Simulation summary

| Compound | Space group | System | Theory | Remark | Result |
|---|---|---|---|---|---|
| amorphous HfO2 with 6.7 OH per nm², then modified (added HCl: 0.8 per nm²) | - | recoil ejection of Cl from the surface, kick along the outward normal to the Cl atom, which has 1 Cl-Hf bond to the surface and lies 1.27 Å below the highest atom, 1.19 nm² cell at 0 K, one trajectory after a recoil of 6.928 eV | r2SCAN molecular dynamics | a learned potential made the glass | local magnetic moment in the atomic spheres of the Cl at 67.2 fs 0.00 μB |
| bond-breaking step CH₃OH* → CH₃O* + hydrogen adatom on iridium (211) with a preadsorbed CH₂CHCH₂ density of 1.8 nm⁻² | - | 1.09 nm² cell | rev-vdW-DF2 | not checked against measurements | reaction energy for separately adsorbed reactants and products -0.77 eV |
| hydroxylated (101) surface of α-cristobalite SiO₂, 4.9 OH nm⁻², all single silanols | - | reaction O-Ni(C5H5)* + H2 → O-NiH* + CpH (co-reactant's ligand exchange; following O-H* + NiCp2 → O-Ni(C5H5)* + CpH; the grafted Ni is bonded to one O of the surface), 1.63 nm² cell | transition-state theory on rev-vdW-DF2//r2SCAN+rVV10 | r2SCAN+rVV10 missed its lab check on barriers; a spin crossing wasn't calculated; the products lie above the transition state | log₁₀ of the rate of crossing the barrier from the gas, per free site, in s⁻¹, at p = 1 Torr and T = 100 °C -4.1; log₁₀ of the rate of crossing the barrier from the gas, per free site, in s⁻¹, at p = 1 Torr and T = 200 °C -2.6; log₁₀ of the rate of crossing the barrier from the gas, per free site, in s⁻¹, at p = 1 Torr and T = 300 °C -1.6; log₁₀ of the rate of crossing the barrier from the gas, per free site, in s⁻¹, at p = 1 Torr and T = 400 °C -0.9 |
| a-In–Ga–Zn–O with cation ratio In:Ga:Zn = 2:3:1 | - | Zn atom (bonded to 3 O and 1 H; to 4 O without the defect; 1.69 Å from the defect) at interstitial H (charge -1; as H on metal; nearest metals Ga at 1.7 Å, Zn at 1.7 Å, Ga at 2.5 Å, In at 3.5 Å and In at 3.6 Å) | LAK on r2SCAN geometries | such values missed their lab check; a learned potential made the glass; usually not the lowest form at this charge; includes a lasting rearrangement of the glass | ⁶⁷Zn quadrupole coupling constant (C_Q) -17.0 MHz |
| amorphous In-Zn oxide (In:Zn = 2:1) | - | O atom (of a hydroxyl; neighbours In at 2.25 Å (which has 6 O), In at 2.26 Å (5 O), In at 2.39 Å (6 O); H at 0.988 Å; 0.99 Å from the defect) at interstitial H (charge -1; as a hydroxyl; nearest metals In at 2.6 Å, In at 2.8 Å, In at 2.8 Å, In at 2.8 Å and In at 3.2 Å) | DFT (r2SCAN) | not checked against measurements; a learned potential made the glass; it may ionize in a larger cell; metals trap two of the electrons, and in HSE06 such forms are almost never as stable as charge +1; includes a lasting rearrangement of the glass; without the cell's charged background, about 0.2 eV higher per unit of positive charge; with the core hole its sign may differ | O 1s binding energy shift in the initial-state approximation, relative to the O mean in the pristine film 0.41 eV; initial-state contribution to the O 1s binding energy shift, referenced to the same atom with no defect present 0.18 eV |
| hydroxylated (0001) surface of α-Al₂O₃ with a bridging OH density of 15.3 nm⁻² | - | reaction O-H* + (O)2MoCl3* → (O)3MoCl2* + HCl (later ligand exchange; following O-H* + MoCl5 → O-MoCl4* + HCl and then O-H* + O-MoCl4* → (O)2MoCl3* + HCl; the grafted Mo is bonded to two O and one OH of the surface), 1.37 nm² cell | transition-state theory on rev-vdW-DF2//r2SCAN+rVV10 | r2SCAN+rVV10 missed its lab check on barriers; a higher saddle may lie on the way; the products lie above the transition state | log10 k (k in s⁻¹) at 100 °C 5.9; log10 k (k in s⁻¹) at 200 °C 7.3; log10 k (k in s⁻¹) at 300 °C 8.2; log10 k (k in s⁻¹) at 400 °C 8.8 |
| initially clean Si(100)-p(2×2) with buckled dimers after adsorption of 5.1 HCl molecules per nm² | - | removal of one surface atom as SiCl2(g), 1.18 nm² cell | HSE06//r2SCAN+rVV10 | not checked against measurements; a rebuilt layer, which a real surface needn't reach; an upper bound | energy cost of removal at the easiest site found, with any ligands abstracted from the surface 1.69 eV |
| O vacancy in amorphous In-Ga-Sn-Zn oxide (In:Ga:Sn:Zn = 2:1:1:2) | - | mean over sites | HSE06 (relaxed in HSE06) | a learned potential made the glass; probably too shallow; leaves out levels buried in the valence band, so may be too shallow; some of its traps are shallow in r2SCAN, and may ionise in a larger cell | E_d − E_C (filled KS defect level), q = 0 -1.22 eV |
| ordered Hf₀.₅Zr₀.₅O₂ | Cmmm | Hf-site Cu (Cu_Hf) | DD-RSH-CAM | less sure for a partly filled d or f shell; this method missed its lab check | (3−/2−) triple acceptor level above the valence band 5.39 eV; (3−/2−) triple acceptor level below the conduction band 1.13 eV |
| InGaZnO₄ | P2/m | complex of a Zn-on-Ga antisite defect and a Ga-site vacancy (Zn_Ga–V_Ga), with its cations ordered, net spin 2 μB at charge 0 and 1 μB at charge -1 | HISS | this method missed its lab check | (−/0) acceptor level above the valence band 2.06 eV; (−/0) acceptor level below the conduction band 1.98 eV |
| zincblende ZnSe | F-43m | complex of Zn-site In and a H interstitial defect (In_Zn–Hᵢ), charge 0, atom: Se with 3 Zn at 2.46 Å and 1 In at 2.84 Å, 2.8 Å from the defect | PBEsol ΔSCF on r2SCAN geometries | such values missed their lab check, which had only other elements | Se 3d core-level binding energy shift from the defect-free crystal -0.07 eV |
| cubic Y₂O₃ | Ia-3 | complex of Y-site Ca and Y-site Ge (Ca_Y–Ge_Y), in its lowest form at each charge | DFT (r2SCAN) | the supercell may bias an open shell's anisotropy; not checked against measurements | (dE_f/dε_∥)_min over orientations, (001) biaxial strain, tension positive, q = +2, E_F = E_VBM -7 meV/%; (dE_f/dε_∥)_max over orientations, (001) biaxial strain, tension positive, q = +2, E_F = E_VBM 96 meV/%; minimum ∂E_form/∂ε over orientations, uniaxial tension along [110] with lateral relaxation, charge state +2, Fermi level at E_v -10 meV/%; formation energy change per unit tensile strain under [110] uniaxial stress, highest value over orientations, q = +2, E_F at the valence band maximum 47 meV/% |